- (100)-oriented KNaEuNbO5 surface in P4/nmm, d_slab = 5.6 Å: HSEsol electron affinity 2.59 eV
- (100)-oriented LaBS3 surface in P2_1/m, d_slab = 15.1 Å: LAK electron affinity 3.82 eV
- Sn2PtS4Se2 in Cm, sheet, 1 layer: r2SCAN+D3(BJ) (remark: doubtful) electron affinity 4.92 eV
- (100)-oriented MgPb4S4Se surface in Imm2, d_slab = 8.1 Å: mBEEF electron affinity 3.16 eV
- (010)-oriented LaO2 surface in Immm, d_slab = 13.2 Å: BLYP electron affinity 1.26 eV
- (010)-oriented Sc2Ge2Te5 surface in Cm, d_slab = 11.7 Å: DFT (PBEsol) electron affinity 3.93 eV
- GaTeSiAs in P3m1, sheet, 4 layers: r2SCAN+D3(BJ) (remark: doubtful) electron affinity 5.06 eV
- (11-20)-oriented YScCSe surface in P6_3mc, d_slab = 9.0 Å: HSE06 hybrid DFT (remark: doubtful: this k-mesh is coarse for a metal) electron affinity 3.36 eV
- (100)-oriented Ba2MgBi2 surface in Cmc2_1, d_slab = 7.5 Å: HSEsol electron affinity 3.21 eV
- (100)-oriented GaP surface in P4_2/mnm, d_slab = 13.3 Å: HSE12s electron affinity 3.76 eV [expt.: GaP (F-43m): electron affinity 3.4 eV ((100) face, cleaned and annealed surface, UV photoemission)]
- (100)-oriented In2W3O12 surface in Pbcn, d_slab = 13.5 Å: AM05 electron affinity 4.30 eV
- (11-20)-oriented Cs5CuSb2 surface in R-3m, d_slab = 9.5 Å: r2SCAN meta-GGA electron affinity 1.72 eV
- (101)-oriented Cu2ZnI4 surface in I-42m, d_slab = 5.3 Å: r2SCAN meta-GGA electron affinity 2.64 eV
- PbCN2 in Pnma, 2D sheet, 1 monolayer: DFT-LDA electron affinity 2.39 eV
- Bi2Sb2S3Te3 in P2/m, 2D sheet, 3 ML: TASK electron affinity 4.36 eV
- (001)-oriented Bi3GaO6 surface in P2_1/c, d_slab = 8.1 Å: HISS+SOC electron affinity 2.66 eV